β-Ga$_{2}$O$_{3}$ (C2/m) with substitutional Te_Ga at a concentration of 1.6×10²¹ cm⁻³ (4.17% of Ga sites), ordered array of neutral impurities, 6 nearest-neighbor O, pure host's r2SCAN lattice, local symmetry C$_{s}$, spin-orbit coupling neglected | HSE06 on r2SCAN geometries (remark: not checked against measurements; another form is close in energy, and other methods may prefer it) | mean energy of the majority-spin Te p level in the conduction band (above the valence band edge) 6.62 eV | bottom of the majority-spin Te p level in the conduction band (above the valence band edge) 6.28 eV | top of the majority-spin Te p level in the conduction band (above the valence band edge) 6.91 eV | filling of the majority-spin Te p level in the conduction band 0.0 % | share on Te of the majority-spin Te p level in the conduction band 41 %